Formula	Space group	Case	Functional	Walk-off angle along the optimal phase-matching direction at 1550 nm [degrees]	Birefringence value (Δn) at λ = 1550 nm	Shortest wavelength generated by phase-matched frequency doubling [nm]
lithium niobite	R3m	wavelength: 1550	crystal optics for second-harmonic generation (r2SCAN+rVV10's bands, shifted to HSE06's gap)	21.5	1.216	526